DFT results

When CaY$_{2}$Ru [P4/mmm] is calculated with LDA (remark: doubtful: it includes the strain energy of another functional's geometry), the ΔH$_{f}$ is -0.16 eV/atom.
We ran r2SCAN on TiNbMo4 [Cmmm] and found that its ΔH$_{f}$ is -0.15 eV/atom.